First-principles data

Task: estimate the DFT-LDA result for CoNi₂Si₃Ge₃ in Imm2 (remark: doubtful: it includes the strain energy of another functional's geometry).
Answer: ΔE_mix vs. Immm CoNi₂Si₆ and Immm CoNi₂Ge₆ 39.84 meV atom⁻¹